Computed values

r2SCAN predicts that Al2AuRhLa in P4/nmm, no. 129 has a N(E_F) with SOC of 0.49 per eV per atom.
r2SCAN gives ordered Hf0.5Ti0.5Nb3 in Cmmm, no. 65 a single-crystal elastic constant C44 of 43.8 GPa, a single-crystal elastic constant C55 of 19.2 GPa and a single-crystal elastic constant C66 of 26.8 GPa.
HSE06 predicts that Zn3Au8Cu2 in Cmmm, no. 65 has a calculated electronic band gap of 0.0 eV.
r2SCAN predicts that InRh4Sr2As3 in P-4m2, no. 115 has a first-neighbor distance r(Rh–As) of 2.42 Å, a first-neighbor distance r(Rh–In) of 2.62 Å and a first-neighbor distance r(Sr–Rh) of 3.23 Å.